Simulation summary

r²SCAN with semicore states gives an In atom (bonded to 5 O at 2.06 to 2.17 Å) in amorphous InGaZnO₄ (a-InGaZnO₄) (no defects, quench #4) (remark: such values missed their lab check, which had only other elements; a learned potential made the glass) a C_Q(¹¹⁵In) of -150 MHz.